Simulation summary

* Si(100)-(2×1), with one H on each dimer atom, etch step (*Si)SiBr3 + HBr(g) → *SiH + SiBr4(g) (HBr breaking the last Si-Si back bond; once the site has reacted with 2 HBr), 1.18 nm² cell: rev-vdW-DF2//r2SCAN+rVV10 (remark: not checked against measurements; may include the relief of strain in an etched pit) net energy change from isolated reactants to isolated products -0.70 eV, energy of reaction from infinitely separated reactants to surface-bound products prior to desorption -1.17 eV, desorption energy of the gas-phase product 0.47 eV
* the reaction SiHF3* → SiHF2* + F* on W(110): RPBE//rev-vdW-DF2 (remark: not checked against measurements) reaction energy at infinite separation of the adsorbed species -0.87 eV